Simulation summary

Within PBEsol, Pb6S5Se(10-10) surface in P-3m1 (10.9 Å thick film) is found to have an electron affinity (EA) of 4.10 eV.
Within PBE, SrIn2As2(11-20) surface in P6_3/mmc (4.3 Å thick film) is found to have an average nearest-neighbor distance of 2.702 Å, a slab thickness d between the centres of the outermost atoms of 2.312 Å and a minimum distance between any two atoms of 2.615 Å.
The point defect Vac_As^× (site 2 of 6) in Ga5AlAs6 in P3m1 (36-atom supercell) was studied in PBEsol+D3 (remark: doubtful), where its total spin magnetic moment of the cell equals 0.249 μB and its maximum spin magnetic moment on a single atom equals 0.044 μB.
Within rev-vdW-DF2, a 2D sheet of MoSSe in P-3m1 (number of layers: 3) (remark: doubtful) is found to have a valence band maximum below the vacuum level of 4.81 eV.
Within PBE, ordered AlP0.8As0.2(1 0 0) surface in I-4 (8.8 Å thick film) is found to have a calculated direct band gap of 0.901 eV.
Within LDA, the point defect O_i^× in ordered Cd0.5Zn0.5O in Pmm2 (biaxially strained by +1% in the (100) plane (ordered-cell indices), supercell of 32 atoms) is found to have a calculated energy gap between occupied and unoccupied states of 0.000 eV.
Within PBEsol, La2HgPbSi2 in Imm2 is found to have a calculated band gap of 0.00 eV.
Within PBE+D3(BJ), a 2D sheet of CdCl2 (cadmium dichloride) in R-3m (1L) is found to have an energy of cleavage of 0.19 J/m^2.